Simulation summary

Within SOGGA, SnGe3O8 (space group R-3) (remark: doubtful: the cell and its end members may not have kept one structure) is found to have an energy of mixing from SnO2 and GeO2 in the Pa-3 structure of -12.73 meV/atom.